DFT results

- α-cristobalite SiO2(101) surface with 4.9 single silanol groups per nm², band of the O-H stretch of weakly hydrogen-bonded OH bonded to Si (the higher in wavenumber of 2 such; one mode per cell) at the reacting site before the step O-SiMe3* + Sn(NMe2)4 → O-Sn(NMe2)3* + SiMe3(NMe2) (earlier: SiMe3(NMe2) binds at O-H and loses NMe2 as HNMe2), 1.6 nm² surface cell: DFT-PBEsol (remark: not checked against measurements; rough, from few k-points) integrated IR absorption intensity per cell, summed over both in-plane polarisations 410 km/mol
- pristine Ru(0001) slab, band of the rock of CH3 bonded to three Ru (the lower in wavenumber of 2 such; one mode per cell) at the reacting site after the step AlMe2(OiPr) → AlMe(OiPr)* + Me*, 1.0 nm² surface cell: rev-vdW-DF2 (remark: not checked against measurements; the product may have lower forms) IR band intensity per simulation cell (electric field along the surface normal) 0.1 km/mol
- amorphous Si3N4 with 4.3 NH2/nm² and 4.3 NH/nm², band of the bend of NH bonded to two Si (mixed with the rock of CH3 bonded to N; antisymmetric Si-N stretch of NH bonded to two Si; one mode per cell) at the reacting site after the step N-H* + Hf(NMe2)4 → N-Hf(NMe2)3* + HNMe2, 1.2 nm² surface cell: rev-vdW-DF2 (remark: not checked against measurements; one small patch, and a learned potential made the glass; the product may have lower forms) IR band intensity per simulation cell (electric field along the surface normal) 17 km/mol
- H-terminated Si(111) (apart from the reaction site), band of the symmetric B-H stretch of BH2 bonded to Si (one mode per cell) at the reacting site after the step BH3(g) → BH2* + H* (at two neighbouring top atoms (bare Si and bare Si)), 1.2 nm² surface cell: rev-vdW-DF2 (remark: not checked against measurements; the product may have lower forms) IR band intensity per simulation cell (electric field along the surface normal) 26 km/mol